Simulation summary

At the r2SCAN meta-GGA level, orthorhombic PrAuAl in Pnma, no. 62 shows a phonon energy ħω below which 50% of the resistivity ρ(77 K) arises of 8.8 meV.